crystal; space group; case; theory; result
Ag2AlBS4; I-4, No. 82; -0.75% biaxial strain in the (001) plane; r²SCAN; "min. optical phonon freq. at Γ (imag. as negative) 37.63 1/cm; average high-frequency dielectric constant 6.074; long-wavelength index of refraction (isotropic average) 2.465; optical anisotropy Δn (ne − no) -0.088"
NbRh2Hg; I4/mmm, No. 139; +2% biaxial strain in the (001) plane; HSE12; min. optical phonon freq. at Γ (imag. as negative) 98.53 1/cm